First-principles data

| crystal | symmetry | observed | method | result |
|---|---|---|---|---|
| C2GaHf3 | P63/mmc | - | PBEsol | computed band gap 0.00 eV |
| Sb2U | P4/nmm | formation enthalpy -173.6 kJ/mol (298.15 K, direct reaction calorimetry) | HSE06 | formation energy -0.76 eV/atom |